Simulation summary

Formula & Space group & Theory & Theoretical VBM–CBM gap [eV] \\
\hline
α-CF4 & C2/c & rVV10 & 9.01 \\